Crystal & Symmetry & Theory & Remark & Compression modulus [GPa] \\
\hline
MnGaAl & P42/mmc & r2SCAN & doubtful & 95 \\